Task: estimate the rVV10 result for TiVMoTe6 in Cm.
Answer: average DOS within approximately ±0.4 eV of the Fermi level 0.631 states/eV per atom, G$_{Hill}$ 15.25 GPa, modulus of elasticity (Hill average) 40.07 GPa, maximum phonon frequency at Γ (simulation cell) 278.9 1/cm and Hill-averaged Poisson ratio 0.314

Task: estimate the r2SCAN meta-GGA result for Ti6InBi in P-6m2.
Answer: average DOS within approximately ±0.4 eV of the Fermi level 1.186 states/eV per atom and maximum phonon frequency at Γ (simulation cell) 263.3 1/cm